First-principles data

Co4Pt2PdNiO8 (C2/m, No. 12)
functional: PBE
mean distance from Pd to its 2 nearest neighbours: 2.004 Å
mean distance from Ni to its 2 nearest neighbours: 1.920 Å